Calculations on interstitial As in rutile SnO2 (P42/mnm) with DD-RSH-CAM yield a r<sub>min</sub>(As–O), charge state q = +5 of 1.76 angstrom and a r<sub>min</sub>(As–O), charge state q = +3 of 1.72 angstrom.

With rev-vdW-DF2, we obtain for the band of the Si-F stretch of F bonded to Si (8 modes per cell) on F/Si(100)-(2×1) at 1 ML coverage (one F on each dimerized Si) (1.2 nm² cell) a mean length of the bonds involved in the stretch of 1.622 angstrom.

With hybrid DFT (HSE06), we obtain for CaAgBi (P6<sub>3</sub>/mmc) (r2SCAN structure) (remark: without dispersion, so weakly bound layers or chains may lie too far apart; its Fermi surface is small, so slight doping could change this greatly) an average Fermi velocity of 3.56 ×10⁵ m/s.

Calculations on the dissociation of Si(GeH<sub>3</sub>)Cl<sub>3</sub> into Si(GeH<sub>3</sub>)Cl<sub>2</sub> and Cl in the gas phase with CCSD(T)//ωB97X-D3(BJ) (remark: not checked against measurements) yield a bond dissociation energy at 0 K of 4.60 eV.